Compound	Space group	System	measured	Method	Remark	Theoretical energy gap [eV]
intermetallic MoRu2Ir2Al4	P3m1	ε_[0001] = +1.5%, uniaxial	-	SCAN	-	0.00
3C-AlN	-	-1.6% (110) biaxial strain	unstrained AlN (zincblende, F-43m): band gap 5.34 eV	HSE06@PBE	-	4.48
niobium vanadium carbide (Nb3VC2)	P3m1	shear strain of +2.4% between the [0001] and [11-20] directions	-	HSE06+D3(BJ)	-	0.00
scandium yttrium nitride (ScYN2)	P4/mmm	-	-	r2SCAN0	-	1.87
magnesium silicide (Mg2Si)	Fm-3m	-	band gap 0.8 eV (approximate value)	DFT-PBEsol	doubtful: the gap is so narrow that the bands may be crossed or inverted	0.11
La2MnHfO6	P4/mmm	at 6 GPa	-	PBE+U	-	0.00
CoMnCl2Br2	C2/m	-	-	r2SCAN0	not the ground state	4.46
AlB3N4	Imm2	-	-	HSE06@PBE	-	3.91
Be4TeO7	F-43m	-0.5% biaxial strain in the (111) plane	-	DFT-PBEsol	-	1.46
NbSTe	P-3m1	on the lattice of MoSTe	-	PBE+D3(BJ)	-	0.00
NiIr5Ge3Si3	Imm2	-	-	DFT-r2SCAN	-	0.00
WReSe2Te2	P3m1	-	-	DFT-HSE06	-	0.00
TaNb2N3	P-3m1	at 5 GPa	-	DFT-PBE	-	0.00
SnHgSb2Te5	P3m1	-	-	DFT (LDA)	-	0.00
hafnium titanium tantalum nitride (Hf2Ti2TaN5)	R3m	-	-	DFT (LDA)	-	0.00
scandium indium nitride (ScInN2)	P4/mmm	ε_[100] = -1.5%, uniaxial	-	DFT-HSE06	-	1.67